Q: What does r2SCAN+rVV10 give for the interface between CuPd(110) and rutile-type TiO$_{2}$(110)?
A: The interfacial spacing d is 1.82 angstrom.